Computed values

Mo(CH₃)F₅* fragmentation step giving MoF₅* + CH₃* on an Mo(321) slab; r²SCAN+rVV10//rev-vdW-DF2 (remark: this method puts whole depositions too far uphill); surface reaction energy ΔE, each adsorbate in its own cell -1.69 eV